{"compound": "InAlP2:Ge (P-4m2, [Ge] = 3.4×10²⁰ cm⁻³, 3.12% of Al sites)", "system": "non-SOC calculation, ordered alloy host at its undoped r2SCAN lattice constants, periodic neutral impurity array", "method": "DFT (r2SCAN)", "remark": "not checked against measurements", "calculated change in the band gap on doping (between the host-like band edges) [eV]": -0.003}
{"compound": "ZnO (P63mc) with La on 1.39% of the Zn sites (5.9×10²⁰ cm⁻³)", "system": "periodic array of neutral dopants, at the undoped r2SCAN lattice, no spin-orbit coupling", "method": "LAK on r2SCAN geometries", "remark": "the same calculation in HSE06 missed its lab check", "calculated change in the band gap on doping (between the host-like band edges) [eV]": 0.041}
{"compound": "lanthanum-doped cubic SrTiO3 (space group Pm-3m), 6.25% Sr-site substitution, 1.0×10²¹ cm⁻³", "system": "periodically repeated neutral dopants, lattice constants fixed at the undoped r2SCAN values, no SOC", "method": "HSE06 on r2SCAN geometries", "remark": "this method missed its lab check; forms that distort the whole host were lower", "calculated change in the band gap on doping (between the host-like band edges) [eV]": 0.082}
{"compound": "2H-WS2 (P63/mmc) with Se on 6.25% of the S sites (2.3×10²¹ cm⁻³)", "system": "bulk layered crystal, periodic array of neutral dopants, at the undoped r2SCAN+rVV10 lattice, no spin-orbit coupling", "method": "r2SCAN on r2SCAN+rVV10 geometries", "remark": "the same calculation in HSE06 missed its lab check", "calculated change in the band gap on doping (between the host-like band edges) [eV]": -0.026}
{"compound": "lanthanum-doped cubic SrTiO3 (space group Pm-3m), 12.5% Sr-site substitution, 2.1×10²¹ cm⁻³", "system": "periodically repeated neutral dopants, lattice constants fixed at the undoped r2SCAN values, no SOC", "method": "DFT (r2SCAN)", "remark": "the same calculation in HSE06 missed its lab check; forms that distort the whole host were lower", "calculated change in the band gap on doping (between the host-like band edges) [eV]": 0.229}
{"compound": "rutile GeO2 (P42/mnm) with Nb/(Nb+Ge) = 6.25% (2.2×10²¹ cm⁻³)", "system": "periodically repeated neutral dopants, lattice constants fixed at the undoped r2SCAN values, no SOC", "method": "HSE06 on r2SCAN geometries", "remark": "not checked against measurements; other states lie between the host-like edges", "calculated change in the band gap on doping (between the host-like band edges) [eV]": 0.322, "calculated gap between the doped cell's filled and empty bands (at the sampled k-points) [eV]": 1.384}
{"compound": "zirconium-doped rutile GeO2 (P42/mnm), 2.08% Ge-site substitution, 7.5×10²⁰ cm⁻³", "system": "periodically repeated neutral dopants, lattice constants fixed at the undoped r2SCAN values, no SOC", "method": "LAK on r2SCAN geometries", "remark": "the same calculation in HSE06 missed its lab check", "calculated change in the band gap on doping (between the host-like band edges) [eV]": 0.118}
{"compound": "heavily doped InAs (F-43m) with 1.56% substitution of In by Ca ([Ca] = 2.8×10²⁰ cm⁻³)", "system": "neutral dopants in a periodic supercell, lattice constants fixed at the undoped r2SCAN+rVV10 values, without SOC", "method": "LAK on r2SCAN geometries", "remark": "the same calculation in HSE06 missed its lab check", "calculated change in the band gap on doping (between the host-like band edges) [eV]": 0.038}